IrNi3Cu4 in Cmm2 was studied in BEEF-vdW, where its electronic density of states near the Fermi level (within about 0.2 eV) equals 1.143 states/eV per atom, its electron spin polarization in an energy window around EF equals -44.47 % and its maximum local spin moment equals 0.393 Bohr magnetons.
YTi2S4I in P4/mmm (-3% biaxial strain in the (001) plane) was studied in LAK, where its electronic density of states near the Fermi level (within about 0.2 eV) equals 0.699 states/eV per atom.
Within rev-vdW-DF2, HfSn2PtTe8 in P2/m (remark: doubtful: it relaxed to a cell whose proportions differ from the given one's by over 8%) is found to have an enthalpy of formation of -0.30 eV/atom.
Within PBEsol, Ga4Al3N4As3 in Imm2 is found to have an atomic volume of 15.0 Å3/atom.
MnNiGa in P63/mmc was studied in r2SCAN-L (remark: doubtful: it includes the strain energy of another functional's geometry), where its enthalpy of formation equals -0.30 eV/atom.
Within MACE-MPA-0 (machine-learned potential), FeCo3Pt3 in R3m is found to have a lowest optical-branch frequency at the BZ center (negative for an imaginary mode) of 41.19 cm⁻¹.
C3H5AuClN in P2_1/m was studied in SevenNet-l3i5+D3(BJ) (machine-learned potential), where its atomic volume equals 11.7 Å3/atom.
C16H14IN3O2 in P1 was studied in r2SCAN+rVV10 (remark: doubtful), where its harmonic average of the effective mass of holes over crystal directions equals 6.316 m0.